Computed values

Compound & Space group & Functional & Result \\
\hline
Ag7Te & Fm-3m & r2SCAN & average Bader charge of Ag 0.01 e; average Bader charge of Te -0.09 e \\
Ba3Pd2Ga4 & P-6m2 & r2SCAN & average Bader charge of Ba 1.24 e; average Bader charge of Pd -0.88 e; average Bader charge of Ga -0.49 e \\